First-principles data

Be$_{2}$SrAs$_{2}$ (space group P-3m1, no. 164) by DFT-PBEsol (remark: doubtful) → electron effective mass 0.38 electron masses
Al2NP (space group Pmc21) by DFT-PBEsol → electron effective mass 0.24 electron masses
Tl$_{2}$PdO$_{2}$ (space group Cmc2$_{1}$, no. 36) by HLE17 → electron effective mass 0.44 electron masses
BaSb$_{2}$Te$_{4}$ (space group R-3m, no. 166) by r2SCAN+rVV10 → electron effective mass 0.16 electron masses